* methylated amorphous SiO2 (a model of SiOCH), with 2.8 Si-CH3 and 1.4 OH per nm², (benzene)(1,3-cyclohexadiene)ruthenium adsorbed on a full inhibitor layer of (dimethylamino)trimethylsilane (bound by SiMe3(NMe2) + H* → SiC3H9* + C2H7N; 0.7 per nm²), 1.45 nm² cell, gas at 10 Pa: transition-state theory on ωB97M-V//r2SCAN+rVV10 (remark: not checked against measurements; one patch of a glass that a learned potential made; the slab may have a lower form; with estimated vibrations) lg θ$_{eq}$ for molecular adsorption at 250 °C, with no reactions considered -7.9